Simulation summary

When C38H20N4O2 [P-1] is calculated with r²SCAN+rVV10, the electron mass (at 6° from a) is 2.8 m_e, the electron mass (at 7° from the normal to the ac plane) is 7.2 m_e and the electron mass (at 13° from c) is 20 m_e.